At the LDA level, the ScTiPd2Sn2(113) surface [P-4m2, no. 115] shows a surface energy of 1.62 J/m2.
At the r²SCAN level, the Mg2InSbN4(120) surface [Pmn2_1, no. 31] shows a surface energy of 1.41 J/m2.
According to r²SCAN, titania (TiO2) [Pnma, no. 62] has a formation energy of -3.25 eV/atom. In the lab, TiO2 (phase not stated) shows a formation enthalpy of -912 kJ/mol (298 K).
At the HSE06 level, Tl15Sr16AuBr32Cl16 [Cmm2, no. 35] shows a calculated band gap of 4.45 eV.
According to PBEsol, CsLaOs4Si4 [P4/mmm, no. 123] has a density of 9.21 g/cm³, an energy above competing phases of 188 meV/atom and a states at Fermi level of 0.66 per eV per atom.
At the r²SCAN level, Hf12TlC8Sb8 [R-3m, no. 166] shows a formation energy of -0.79 eV/atom.
At the r²SCANh level, PdZn15Ge8Si8As32 [P-4, no. 81] shows a density of 5.09 g/cm³ and an energy above competing phases of 27 meV/atom.
At the r²SCAN level, TaNi2Ru [Cmcm, no. 63] shows a volume of 12.9 Å³/atom.
At the HSE06+D3 level, Bi2CuB2O7 [P-42_1m, no. 113] (remark: the magnetic order is undecided) shows a largest atomic moment of 0.76 μB, a magnetisation of 0.09 T and a lead of parallel spins over the best other order of -1 meV per magnetic atom.
According to the study of adsorption in HSE06+D4 (starting from r²SCAN+rVV10's structures), the Tl2SnAs2O6(0001) surface [P-3m1, no. 164] has an adsorption energy of CO by HSE06+D4 of -0.17 eV.
According to r²SCAN, Y3Mg50Zr [P3m1, no. 156] has a shear modulus of 18 GPa and a Young's modulus of 47 GPa.
At the the study of a defect (r²SCAN, along one configuration coordinate) level, substitutional silicon on the phosphorus site (Si(P)) in silver indium diphosphate (AgInP2O7) [P2_1/c, no. 14] shows a defect's Huang-Rhys factor of 15.0 and a room-temperature width of the acceptor's emission band of 0.68 eV.